scandium impurity at the CSL Σ5 (310)[001] symmetric tilt boundary in fcc copper, solute swapped for a Cu atom 2.7 Å from the plane of the boundary, one per 0.81 nm² of boundary area | r2SCAN (remark: this method missed its lab check) | E$_{seg}$ relative to a substitutional site in bulk Cu (negative if bound): -0.20 eV